Computed values

compound; space group; case; method; remark; ω_max(Γ) [cm⁻¹]
ordered Ta0.5Nb0.5Co2Al3; I4/mmm; -; PET-OMAD-S (machine-learned potential); without LO-TO splitting; 389
Sc2RuIn intermetallic; P4/mmm; at 3 GPa; r2SCAN meta-GGA; without LO-TO splitting; 308
TiPt2S2Se4; P3m1; -1.5% biaxial strain in the (0001) plane; r2SCAN+D3(BJ); without LO-TO splitting; 346
Ti3Fe2Zn intermetallic; P4/mmm; at 5 GPa; SevenNet-l3i5 (machine-learned potential); without LO-TO splitting; 304
Mg3Y; Pm-3m; -; PET-OMat-S (machine-learned potential); without LO-TO splitting; 224
rubidium yttrium sulfide RbYS2; P63/mmc; +0.75% biaxial strain in the (10-10) plane; PET-OMat-S (machine-learned potential); without LO-TO splitting; 298
cesium strontium indium bromide CsSrInBr6; P312; on the lattice of CsSrInCl6; DFT (PBEsol); without LO-TO splitting; 202
magnesium bismuth oxide Mg4Bi2O; I4/mmm; -; r2SCAN meta-GGA; without LO-TO splitting; 364